First-principles data

formula & space group & system & functional & remark & top zone-centre optical mode [cm^-1] \\
\hline
GaInAsSb & R3m & +3% uniaxial strain along [0001] & SevenNet-0 (machine-learned potential) & without LO-TO splitting & 189 \\
monoclinic C4 Ge3 Si7 & Cm & - & PET-OMAD-S (machine-learned potential) & without LO-TO splitting & 775 \\